First-principles data

crystal, case, method, remark, result
a-SiO2 (4.1 Si-CH3/nm²), "C atom (in a molecule with no bond to the surface; bonded to H and 2 N; C-N 1.32 to 1.34 Å) of intact adsorbed 1,2,4-triazole, coverage 0.69 per nm²", r²SCAN+rVV10, "one small patch, and a learned potential made the glass", bond length d(C-H) 1.08 Å; Δz above the uppermost heavy atom of the adsorbate-free surface -2.5 Å
gaseous TiMeCl2, name: dichloro(methyl)titanium, ωB97M-V//ωB97X-D3(BJ), -, energy change on structural relaxation of the cation after vertical ionization -0.42 eV; anion relaxation energy (E_relaxed − E_neutral geometry) -0.42 eV
outward diffusive transport of N at the mixed Ni–Si termination of NiSi(111), "axes b < a < c, the most weakly bound atom of an adsorbed layer of 5.2 N atoms/nm² (4 per cell), with the others left on the surface, from its most stable site 2.15 to 4.3 Å deep to that up to 2.15 Å deep", BEEF-vdW on rescaled rev-vdW-DF2 geometries, "not checked against measurements; the layer reconstructs the surface, and other reconstructions may be lower", overall ΔE‡ (no ZPE correction) 0.85 eV
the reaction SiBr3CH3* → SiBr2CH3* + Br* on Si-terminated TaSi2(10-12), -, rev-vdW-DF2, this method missed its lab check, activation energy from the adsorbed reactant 0.42 eV; transition-state energy relative to the gas-phase reactant -0.10 eV